Q: What does TM give for ordered Mg1.5Zn0.5Cu (Cmmm)?
A: The calculated band gap E_g is 0.00 eV.